We ran HSE06 with spin-orbit coupling on Ge₃C₆O₆N₂H₁₄ in P2₁2₁2 and found that its bandgap calculated using HSE06 with SOC is 5.55 eV, its HSE06 spin-splitting energy ΔE at the VBM is 4 meV, its HSE06 spin splitting at the conduction band minimum is 0.000 meV, its linear spin-splitting coefficient at the conduction band minimum (HSE06) is 0.00 eV Å, its HSE06 Rashba fraction of the CBM spin texture is 0.00 % and its valley splitting at the valence band maximum (HSE06) is 0.000 meV.

When Lu₄Hf₃O₁₂ in P1̄ is calculated with HSE06 with spin-orbit coupling, the bandgap calculated using HSE06 with SOC is 6.12 eV, the HSE06 spin-splitting energy ΔE at the VBM is 0.000 meV, the linear spin-splitting coefficient at the valence band maximum (HSE06) is 0.00 eV Å, the Rashba-like share of the spin pattern at the top of the valence band (HSE06 hybrid functional) is 0.00 %, the HSE06 spin splitting at the conduction band minimum is 0.000 meV and the linear spin-splitting coefficient at the conduction band minimum (HSE06) is 0.00 eV Å.

We ran HSE06 with spin-orbit coupling on Ca₃Bi₂Te₆ in R3̄m and found that its bandgap calculated using HSE06 with SOC is 0.47 eV, its HSE06 spin-splitting energy ΔE at the VBM is 0.000 meV, its linear spin-splitting coefficient at the valence band maximum (HSE06) is 0.00 eV Å, its Rashba-like share of the spin pattern at the top of the valence band (HSE06 hybrid functional) is 0.00 %, its HSE06 spin splitting at the conduction band minimum is 0.000 meV and its linear spin-splitting coefficient at the conduction band minimum (HSE06) is 0.00 eV Å.